Q: What does GGA-PBE give for a nanosheet of W3NbS5Se3 [Cm] (1 layer)?
A: The electronic density of states near the Fermi level (within about 0.2 eV) is 0.441 states/eV per atom.

Q: What does GGA-PBE give for the (101) surface plane of Co2B [I4/mcm] (4.8 Å film)?
A: The electronic density of states near the Fermi level (within about 0.2 eV) is 1.254 states/eV per atom, the spin polarization near the Fermi level is -64.76 % and the maximum local spin moment is 1.195 Bohr magnetons.

Q: What does LDA give for the (111) surface of Cu [Fm-3m] (12.6 Å film)?
A: The electronic density of states near the Fermi level (within about 0.2 eV) is 0.323 states/eV per atom.

Q: What does LDA give for CrPI [R3m]?
A: The electronic density of states near the Fermi level (within about 0.2 eV) is 0.624 states/eV per atom, the average Fermi velocity is 2.410 10⁵ m/s, the spin polarization near the Fermi level is 92.12 % and the maximum local spin moment is 2.549 Bohr magnetons.

Task: estimate the GGA-PBE result for the (001) surface of orthorhombic TiNiSi [Pnma] (7.0 Å film).
Answer: electronic density of states near the Fermi level (within about 0.2 eV) 1.038 states/eV per atom

Task: estimate the GGA-PBEsol result for a (100) thin film of Cu4Co (about 7 Å thick ({211} on the underlying cubic axes), with Ru for the outermost Cu).
Answer: electronic density of states near the Fermi level (within about 0.2 eV) 0.935 states/eV per atom, spin polarization near the Fermi level -26.84 % and maximum local spin moment 1.504 Bohr magnetons

Task: estimate the GGA-PBE result for the (10-10) surface plane of Fe2P-type Pt2Ge [P-62m] (11.9 Å film).
Answer: electronic density of states near the Fermi level (within about 0.2 eV) 0.320 states/eV per atom

Task: estimate the GGA-PBE result for the (100) surface plane of tetragonal GeAs (5.6 Å film).
Answer: electronic density of states near the Fermi level (within about 0.2 eV) 0.537 states/eV per atom